Computed values

## (210) Ru4Al3B2 surface (space group P4/mmm, no. 123), outermost layer half a layer of Ru2Al, subsurface B
r2SCAN results
surface energy γ: 2.56 J m⁻²

## (11-20) BaSiF6 surface (space group R-3m, no. 166), outermost layer 2 F, subsurface BaSiF2
r2SCAN results
surface energy γ: 0.33 J m⁻²

## (001) GdFeO3-type LaTiO3 surface, outermost layer 2 O, subsurface O
r2SCAN results
surface energy γ: 1.19 J m⁻²

## K2S2O8 (space group P-1), (001) surface, ending in O over O and K
r2SCAN results
surface energy γ: 0.17 J m⁻²

## (001) Ag2CuTaTe4 surface (space group P-42m, no. 111), outermost layer half a layer of Cu, subsurface 2 Te
r2SCAN+rVV10 results
surface energy γ: 0.48 J m⁻²

## (210) ScPtGa surface (space group Pnma, no. 62), outermost layer Pt, subsurface Sc
r2SCAN results
surface energy γ: 1.39 J m⁻²

## (130) Sr2CdAs2 surface (space group Cmc2_1, no. 36), outermost layer Sr, subsurface Cd
r2SCAN+rVV10 results
surface energy γ: 0.79 J m⁻²

## (100) TiNiSi-type YPdAl surface, outermost layer Y, subsurface Al
r2SCAN results
surface energy γ: 1.46 J m⁻²

## (0001) TaSe2 surface (space group R-3m, no. 166), outermost layer Se, subsurface Ta
r2SCAN+rVV10 results
surface energy γ: 0.19 J m⁻²

## Nb6SbTe (space group Pm-3), (100) surface, ending in half a plane of Nb2Te over Nb
r2SCAN results
surface energy γ: 2.02 J m⁻²

## K2Na3SiP3 (space group Pnma), (101) surface, ending in Na over P
r2SCAN+rVV10 results
surface energy γ: 0.41 J m⁻²

## (110) cubic K3Sb surface (space group Fm-3m, no. 225), outermost layer K3Sb, subsurface K3Sb
r2SCAN+rVV10 results
surface energy γ: 0.37 J m⁻²

## MgPd5 (space group Cmmm), (010) surface, ending in 2 Pd over MgPd
r2SCAN results
surface energy γ: 1.66 J m⁻²

## Ti3Rh5 (space group Pbam), (201) surface, ending in TiRh over Rh
r2SCAN results
surface energy γ: 2.26 J m⁻²

## (001) SrCoGa4 surface (space group Pmma, no. 51), outermost layer Sr, subsurface 2 Ga
r2SCAN results
surface energy γ: 0.83 J m⁻²

## (110) Co4Ga3Al surface (space group P4/mmm, no. 123), outermost layer Co4Ga3Al, subsurface Co4Ga3Al
r2SCAN results
surface energy γ: 1.76 J m⁻²